- YRhSi3 (I4mm, no. 107): r2SCAN meta-GGA volume 16.9 Å³/atom